First-principles data

## rock-salt NaBr [#225], uniaxially strained by -2% along [110]
DFT (PBEsol) results
hole effective mass (harmonic mean over directions): 0.981 m0
strain energy Es: 1.160 meV atom⁻¹
uniaxial stress (tension positive): -0.561 GPa

## TiMo2 [P4/nmm]
PET-MAD-S 1.6 (machine-learned potential) results
single-crystal elastic constant C44: 66.55 GPa
Poisson's ratio (Hill): 0.294
speed of sound (longitudinal, polycrystalline): 5.462 km s⁻¹
isotropic aggregate VS: 2.948 km s⁻¹
Debye temperature from elastic constants: 387.6 K

## Sn3V2S7Se3 [#156]
rVV10 results
mass density: 4.521 g/cm3
avg. NN distance rNN: 2.560 Å
a: 3.640 Å
unit cell dimension c: 29.42 Å
mean distance d_avg of the 6 nearest atoms from the V site: 2.518 Å

## CsRbV2N4 [F-43m], -2% uniaxial strain along [110]
DFT (PBEsol) results
strain energy Es: 2.529 meV atom⁻¹
uniaxial stress (tension positive): -2.285 GPa

## BePbSSe [R3m]
PET-OMAD-S (machine-learned potential) results
average volume per atom: 24 A^3/atom

## VRu3B [Pm-3m]
DFT-LDA results
electronic density of states near the Fermi level (within about 0.2 eV): 0.491 states/eV per atom

## Mg2PbSiP4 [I-4]
rVV10 results
average volume per atom: 24 A^3/atom

## ordered GaSb0.2As0.8 [#82]
DFT (PBEsol) results
formation enthalpy: -0.3 eV/atom

## ZnNiCoZr [#216]
r2SCAN meta-GGA results
electronic density of states near the Fermi level (within about 0.2 eV): 0.814 states/eV per atom
avg. Fermi velocity vF: 3.129 10⁵ m/s

## Cs2SeI4 [#139], biaxial ε∥ = -3%, (001) plane
TM results
strain energy Es: 4.893 meV atom⁻¹
average in-plane stress (tensile positive): -0.560 GPa

## Ag4Hf4ScY3 [#8]
DFT (PBEsol) results
average volume per atom: 22 A^3/atom

## CaTiAu2Ge [I-4m2]
HSE06 hybrid DFT results
K0: 92 GPa